trirutile-type NiSb$_2$O$_6$(0 0 1) surface, a half layer of NiO$_2$ termination above SbO$_2$, from the bulk band edges by HSE06 → ionization potential 8.0 eV
(Y$_{0.625}$Gd$_{0.375}$)$_2$O$_3$ (space group Ia-3), chemically disordered alloy by r2SCAN → mean nearest neighbour distances (Y–O) 2.29 Å, mean nearest neighbour distances (Gd–O) 2.32 Å
Sr$_3$BiO$_6$ (space group R-3) by r2SCAN → formation energy -2.2 eV/atom
wolframite-type MgMoO4 (space group P2/c), Li on Mg's site, in the growth that favours it most by r2SCAN with HSE06 band edges → formation energy with Fermi level in mid gap 0.94 eV